DFT results

crystal	symmetry	system	method	remark	result	expt.
Li₂MnSnSe₄	I-4, no. 82	biaxially strained by -3% in the (001) plane	TASK	-	largest atomic spin magnetic moment 4.519 μ_B	-
MgNbGa₂	P4/mmm, no. 123	-	SOGGA	-	density of states within about 0.2 eV of the Fermi energy 0.524 states/eV per atom; average electron speed at the Fermi level 5.430 10⁵ m/s; arithmetic mean of the Voigt and Reuss shear moduli 60.73 GPa; E_Hill 154.7 GPa; C11 162.0 GPa; C12 78.51 GPa	-
Mg2Zn5Te7	R3m	-	PBEsol	-	E_f -0.50 eV atom⁻¹	-
La₂Rh₂Ag	P2/m, no. 10	-	HSE12s	without LO-TO splitting	highest Γ-point phonon frequency 157 cm^-1	-
Sr₂Mn₂OTe₂F₂	I4/mmm, no. 139	uniaxial strain ∥ [110]: -0.5%	HSE06	-	calculated band gap E_g 2.37 eV	-
P₂Te₂SeS	P-1, no. 2	-	HSE06	-	calculated band gap E_g 0.89 eV	-
BiAlF₆	R-3, no. 148	-	PET-MAD-S 1.6 (machine-learned potential)	doubtful: it relaxed to a cell whose proportions differ from the given one's by over 8%; without LO-TO splitting	highest Γ-point phonon frequency 570 cm^-1	-
Mg2CdZn3O6	P3m1	-	MS1	-	CBM effective mass 0.26 m_0	-
LiAg₄Br₅	I4/m, no. 87	-	PBEsol	-	E_f -0.63 eV atom⁻¹	-
SrAl₂Y	Fm-3m, no. 225	-	rMS-RPBEl	-	volume 27.0 Å^3/atom	-
RuPtNiAl₃	P4mm, no. 99	-	optB88-vdW	-	density of states within about 0.4 eV of the Fermi energy 0.316 states/eV per atom	-
Li₂AuI	Fm-3m, no. 225	-	r2SCAN	-	volume 22.0 Å^3/atom	-
Ag₂CdI₄	P-42m, no. 111	-	TM	-	volume 36.3 Å^3/atom	-
CaTiIr₂	P4/mmm, no. 123	-	MACE-MPA-0 (machine-learned potential)	-	arithmetic mean of the Voigt and Reuss shear moduli 51.92 GPa; E_Hill 138.8 GPa; C11 215.3 GPa; C12 89.91 GPa; C13 104.2 GPa; C33 257.1 GPa	-
In₂AlP₂As	P3m1, no. 156	+1% biaxial strain parallel to (0001), zero out-of-plane strain	HSE06	-	calculated minimum vertical band gap 1.703 eV	-
Cu₅Sn	P2/m, no. 10	-	HSE12s+SOC	-	calculated band gap E_g 0.00 eV	Cu5Sn (phase not stated): band gap 0 eV (metallic, no gap)